{"formula": "hexagonal tungsten mononitride (0001) deposited on hexagonal molybdenum ditelluride (0001)", "xc": "r2SCAN+rVV10 with HSE06 band edges", "remark": "this method failed a lab check: a barrier's change between two metals on one substrate", "Schottky barrier height for electrons [eV]": 0.53, "Schottky barrier height for holes [eV]": 0.68}
{"formula": "a-Al₀.₉Er₀.₁O₁.₅/gallium nitride interface", "xc": "r2SCAN with hybrid band edges", "remark": "a learned potential made the glass; this method failed a lab check: barrier for electrons; 4f levels left out", "conduction band offset (CBO, barrier for electrons) [eV]": 2.542}
{"formula": "silica(001) (P4₁2₁2)/fcc nickel(100) interface", "xc": "r2SCAN+rVV10", "remark": "this method missed its lab check", "static dielectric constant κ of the film's parent bulk crystal perpendicular to the interface": 3.85, "bulk-crystal electronic permittivity of the film material in the film's out-of-plane direction": 2.24}
{"formula": "SiO₂(amorphous)/HfO₂(largely crystalline) with a layer of 50% Mg–50% Th mixed oxide", "xc": "r2SCAN", "remark": "a learned potential made the glass", "Vt shift [V]": -0.279, "added thickness [Å]": 2.324, "energy difference ΔE per cation relative to the parent oxide crystal [eV]": 0.284}
{"formula": "a-ZrO₂ with a Fe₃Cd metal gate", "xc": "r2SCAN", "remark": "a learned potential made the glass", "vacuum work function of the separated metal slab [eV]": 3.963, "rigid work of separation [J m⁻²]": 0.654}
{"formula": "B2 thallium chloride (110) on top of cubic zinc telluride (110)", "xc": "r2SCAN+rVV10 with HSE06 band edges", "valence band discontinuity ΔEv (positive if higher in TlCl) [eV]": -1.02, "conduction band discontinuity ΔEc (positive if higher in TlCl) [eV]": -0.79}
{"formula": "P-43m Cu3TaS4(100) on I41/a BaWO4(001)", "xc": "r2SCAN+rVV10 with HSE06 band edges", "valence band discontinuity ΔEv (positive if higher in Cu₃TaS₄) [eV]": 2.75, "conduction band discontinuity ΔEc (positive if higher in Cu₃TaS₄) [eV]": -0.62}
{"formula": "Lu₃Si₅/c-BN(001) Schottky contact", "xc": "r2SCAN", "interface energy E_int [J m⁻²]": 2.92}
{"formula": "BiScO3/SrZr0.25Sn0.75O3 on SrZr0.25Sn0.75O3(001)", "xc": "a dielectric-dependent hybrid+SOC", "remark": "this method failed a lab check: barrier for electrons", "conduction band discontinuity ΔEc (positive if higher in SrZr₀.₂₅Sn₀.₇₅O₃) [eV]": 0.609}
{"formula": "K2NiF4-type Ba₂ZrS₄(001)/rhombohedral bismuth selenide (0001) interface", "xc": "r2SCAN+rVV10", "interface separation energy [J m⁻²]": 0.36, "closest atomic contact across the interface [Å]": 3.40, "interface dipole potential [eV]": -0.48}
{"formula": "Pm-3n W(110) on Pm-3m SrZrO3(110)", "xc": "r2SCAN+rVV10", "remark": "this method failed a lab check: work of separation", "interface separation energy [J m⁻²]": 1.94}
{"formula": "trigonal Ge₂As₂Te₅(0001)/hexagonal tungsten disulfide (0001) interface", "xc": "r2SCAN+rVV10", "interface separation energy [J m⁻²]": 0.28, "closest atomic contact across the interface [Å]": 3.55, "interface dipole potential [eV]": -0.05}
{"formula": "Pnma Sb2Se3(100) on Pna21 CdP2(100)", "xc": "r2SCAN+rVV10", "interface separation energy [J m⁻²]": 0.33, "closest atomic contact across the interface [Å]": 2.71, "interface dipole potential [eV]": -0.10}
{"formula": "Te in place of Si at the interface of C49-TiSi2(021) on Si(110)", "case": "1.19×10¹⁴ per cm²", "xc": "r2SCAN", "remark": "the contact is strongly strained; an idealized interface; this method failed its lab check", "energy on the substitutional site in the interior of Si relative to the main interface site [eV]": 2.46, "ΔE vs. main interface site (Si site, atomic layer 5 of Si) [eV]": 2.33, "energy change on moving the impurity from the main interface site to a substitutional site in the third atomic layer of Si [eV]": 1.44, "energy difference ΔE for Si-site substitution in the first Si atomic layer, measured from the main interface site [eV]": 0.00, "energy change on moving the impurity from the main interface site to a substitutional Si site in the second atomic plane of C49-TiSi₂ [eV]": 0.44, "−E_seg for a dopant on the Si site in bulk C49-TiSi₂, with E_seg = E(main interface site) − E(bulk) [eV]": 2.00}
{"formula": "interface of In₀.₃₁₂₅Ga₀.₆₈₇₅As with InAs₀.₅P₀.₅ on a (110) InP substrate", "xc": "HSE06+SOC", "conduction band discontinuity ΔEc (positive if higher in InAs₀.₅P₀.₅) [eV]": 0.173, "valence band discontinuity ΔEv (positive if higher in In₀.₃₁₂₅Ga₀.₆₈₇₅As) [eV]": 0.150, "calculated Eg(In₀.₃₁₂₅Ga₀.₆₈₇₅As) [eV]": 0.537, "calculated Eg(InAs₀.₅P₀.₅) [eV]": 0.860}
{"formula": "monoclinic Ta₂Se₃(10-1) deposited on cubic cadmium selenide (110)", "xc": "r2SCAN+rVV10 with HSE06 band edges", "remark": "this method failed a lab check: a barrier's change between two metals on one substrate", "Schottky barrier height for electrons [eV]": 0.00, "Schottky barrier height for holes [eV]": 1.39}